{"formula": "barium lutetium oxide Ba₂Lu₂O₅", "sg": "Ima2", "case": "at 600 K", "xc": "r2SCAN meta-GGA", "median mean free path of heat-carrying phonons [nm]": 20, "median vg of heat-carrying phonons [km s⁻¹]": 2.3, "median phonon scattering time for heat-carrying modes [ps]": 7.3}
{"formula": "cesium barium thorium sulfide Cs₂BaThS₄", "sg": "P2/m", "case": "at 300 K", "xc": "r²SCAN+rVV10", "median mean free path of heat-carrying phonons [nm]": 14, "median vg of heat-carrying phonons [km s⁻¹]": 1.6, "median phonon scattering time for heat-carrying modes [ps]": 10}
{"formula": "strontium manganese sulfide Sr₂MnS₃", "sg": "Pnma", "case": "at 600 K", "xc": "r2SCAN meta-GGA", "median mean free path of heat-carrying phonons [nm]": 9.9, "median vg of heat-carrying phonons [km s⁻¹]": 2.5, "median phonon scattering time for heat-carrying modes [ps]": 3.6}
{"formula": "Sr2InRh3O8", "sg": "R3m", "case": "at 600 K", "xc": "r2SCAN meta-GGA", "median mean free path of heat-carrying phonons [nm]": 3.1, "median vg of heat-carrying phonons [km s⁻¹]": 2.8, "median phonon scattering time for heat-carrying modes [ps]": 1.1}
{"formula": "N2 O3 Zr3", "sg": "Cmcm", "case": "at 600 K", "xc": "r2SCAN meta-GGA", "median mean free path of heat-carrying phonons [nm]": 37, "median vg of heat-carrying phonons [km s⁻¹]": 3.6, "median phonon scattering time for heat-carrying modes [ps]": 8.7}
{"formula": "strontium chromium selenide SrCr₄Se₈", "sg": "R3̄m", "case": "at 600 K", "xc": "r²SCAN+rVV10", "median mean free path of heat-carrying phonons [nm]": 14, "median vg of heat-carrying phonons [km s⁻¹]": 2.0, "median phonon scattering time for heat-carrying modes [ps]": 6.3}
{"formula": "B4 O7 Sr1", "sg": "Pmn2₁", "case": "at 600 K", "xc": "r2SCAN meta-GGA", "median mean free path of heat-carrying phonons [nm]": 9.5, "median vg of heat-carrying phonons [km s⁻¹]": 3.7, "median phonon scattering time for heat-carrying modes [ps]": 2.9}
{"formula": "Hf3O3N2", "sg": "Cmcm", "case": "at 300 K", "xc": "r2SCAN meta-GGA", "median mean free path of heat-carrying phonons [nm]": 100, "median vg of heat-carrying phonons [km s⁻¹]": 2.8, "median phonon scattering time for heat-carrying modes [ps]": 30}
{"formula": "Cu1 O7 S2", "sg": "P1̄", "case": "at 300 K", "xc": "r2SCAN meta-GGA", "median mean free path of heat-carrying phonons [nm]": 12, "median vg of heat-carrying phonons [km s⁻¹]": 2.6, "median phonon scattering time for heat-carrying modes [ps]": 4.5}
{"formula": "calcium nickel platinum oxide Ca₂NiPtO₆", "sg": "P2₁/c", "case": "at 300 K", "xc": "r²SCAN+U", "median mean free path of heat-carrying phonons [nm]": 24, "median vg of heat-carrying phonons [km s⁻¹]": 2.9, "median phonon scattering time for heat-carrying modes [ps]": 7.1}
{"formula": "calcium hafnium oxide Ca₂HfO₄", "sg": "Pbam", "case": "at 600 K", "xc": "r2SCAN meta-GGA", "median mean free path of heat-carrying phonons [nm]": 10, "median vg of heat-carrying phonons [km s⁻¹]": 3.2, "median phonon scattering time for heat-carrying modes [ps]": 3.5}
{"formula": "Sc2GeO5", "sg": "C2/c", "case": "at 300 K", "xc": "r2SCAN meta-GGA", "median mean free path of heat-carrying phonons [nm]": 82, "median vg of heat-carrying phonons [km s⁻¹]": 3.7, "median phonon scattering time for heat-carrying modes [ps]": 18}
{"formula": "beta-Mn₃Al₉Si", "case": "at 600 K", "xc": "r2SCAN meta-GGA", "median mean free path of heat-carrying phonons [nm]": 14, "median vg of heat-carrying phonons [km s⁻¹]": 4.1, "median phonon scattering time for heat-carrying modes [ps]": 2.8}
{"formula": "manganese rhodium selenide Mn₂RhSe₄", "sg": "Cm", "case": "at 600 K", "xc": "r2SCAN meta-GGA", "median mean free path of heat-carrying phonons [nm]": 5.5, "median vg of heat-carrying phonons [km s⁻¹]": 1.9, "median phonon scattering time for heat-carrying modes [ps]": 2.7}
{"formula": "W-Co compound WCo₇", "sg": "P6̄m2", "case": "at 300 K", "xc": "r2SCAN meta-GGA", "median mean free path of heat-carrying phonons [nm]": 15, "median vg of heat-carrying phonons [km s⁻¹]": 2.4, "median phonon scattering time for heat-carrying modes [ps]": 6.0}
{"formula": "gold aluminum selenide AuAlSe₂", "sg": "P4₂/m", "case": "at 300 K", "xc": "r²SCAN+rVV10", "median mean free path of heat-carrying phonons [nm]": 14, "median vg of heat-carrying phonons [km s⁻¹]": 1.5, "median phonon scattering time for heat-carrying modes [ps]": 14}
{"formula": "calcium magnesium nitride Ca₂MgN₂", "sg": "P2₁/c", "case": "at 600 K", "xc": "r2SCAN meta-GGA", "median mean free path of heat-carrying phonons [nm]": 24, "median vg of heat-carrying phonons [km s⁻¹]": 4.2, "median phonon scattering time for heat-carrying modes [ps]": 5.1}
{"formula": "Ag1 O6 Ta1 Te1", "sg": "P3̄1c", "case": "at 600 K", "xc": "r2SCAN meta-GGA", "median mean free path of heat-carrying phonons [nm]": 3.2, "median vg of heat-carrying phonons [km s⁻¹]": 2.1, "median phonon scattering time for heat-carrying modes [ps]": 1.4}
{"formula": "O14 P4 Sn3", "sg": "P2₁/c", "case": "at 300 K", "xc": "r2SCAN meta-GGA", "median mean free path of heat-carrying phonons [nm]": 24, "median vg of heat-carrying phonons [km s⁻¹]": 1.9, "median phonon scattering time for heat-carrying modes [ps]": 13}
{"formula": "calcium magnesium oxide Ca₂MgO₃", "sg": "P3̄m1", "case": "at 300 K", "xc": "r2SCAN meta-GGA", "median mean free path of heat-carrying phonons [nm]": 15, "median vg of heat-carrying phonons [km s⁻¹]": 4.5, "median phonon scattering time for heat-carrying modes [ps]": 3.1}
{"formula": "tetragonal scheelite BiVO4", "sg": "I41/a", "case": "at 300 K", "xc": "r2SCAN meta-GGA", "median mean free path of heat-carrying phonons [nm]": 0.97, "median vg of heat-carrying phonons [km s⁻¹]": 2.1, "median phonon scattering time for heat-carrying modes [ps]": 0.50}
{"formula": "half-Heusler ScPdBi", "case": "at 300 K", "xc": "r2SCAN meta-GGA", "median mean free path of heat-carrying phonons [nm]": 77, "median vg of heat-carrying phonons [km s⁻¹]": 2.0, "median phonon scattering time for heat-carrying modes [ps]": 34}
{"formula": "calcium lanthanum niobium oxide Ca₂LaNbO₆", "sg": "R3", "case": "at 300 K", "xc": "r2SCAN meta-GGA", "median mean free path of heat-carrying phonons [nm]": 48, "median vg of heat-carrying phonons [km s⁻¹]": 3.1, "median phonon scattering time for heat-carrying modes [ps]": 11}
{"formula": "lanthanum aluminum selenide LaAlSe₂", "sg": "Pm", "case": "at 600 K", "xc": "r2SCAN meta-GGA", "median mean free path of heat-carrying phonons [nm]": 14, "median vg of heat-carrying phonons [km s⁻¹]": 2.3, "median phonon scattering time for heat-carrying modes [ps]": 5.8}